Calculated properties

(001) superlattice composed of the perovskites BaTiO<sub>3</sub> and CaTiO<sub>3</sub>, repeating sequence of 1 then 1 cation planes, unstressed cell
functional: r2SCAN+rVV10
remark: not checked against measurements
relative energy ΔE referenced to 0.5 perovskite BaTiO<sub>3</sub> and 0.5 perovskite CaTiO<sub>3</sub>: 165.8 meV per formula unit